Simulation summary

the gas-phase dissociation SiH2FCl → SiH2Cl + F; B2GP-PLYP-D3(BJ)//ωB97X-D3(BJ) (remark: not checked against measurements); bond dissociation energy at 0 K 6.54 eV
gas-phase dissociation GePhCl3 → GePhCl2 + Cl; PBE0-D3(BJ)//ωB97X-D3(BJ) (remark: not checked against measurements); bond dissociation energy at 0 K 3.91 eV
the gas-phase dissociation 1-C6H12 → CH2CHCH2CH2 + C2H5, parent molecule: 1-hexene; PBE0-D3(BJ)//ωB97X-D3(BJ) (remark: not checked against measurements); bond dissociation energy at 0 K 3.58 eV
gas-phase dissociation InCl2(NHtBu) → InCl2 + NHtBu; B2GP-PLYP-D3(BJ)//ωB97X-D3(BJ) (remark: not checked against measurements); bond dissociation energy at 0 K 2.77 eV